Calculated properties

crystal  space group  system  method  electron affinity [eV]
Sr2SbBr  I41/amd  (101) surface, 17.5 Å film  DFT (PBEsol)  1.95